Calculated properties

ordered Mg0.4Zn0.6S0.8Se0.2 (Imm2) by DFT-PBEsol -> mean atomic volume 21.1 Å^3/atom